Simulation summary

## InP, vacancy–Si defect pair (V_P–Si_In), charge-state-specific ground-state geometry
DFT-HSE06 results
remark: the pair may not be bound
defect level E(+2/+1) − Ev, hydrostatic strain with ΔV/V₀ = -1.5%: 0.537 eV
charge transition level ε(+2/+1) relative to the VBM at -2% biaxial strain in the (001) plane, most favorable defect orientation: 0.354 eV
(+2/+1) charge transition level above the VBM at -1% strain under uniaxial stress along [110], most favorable defect orientation: 0.503 eV
(+2/+1) charge transition level above the VBM at +1% strain under uniaxial stress along [110], most favorable defect orientation: 0.641 eV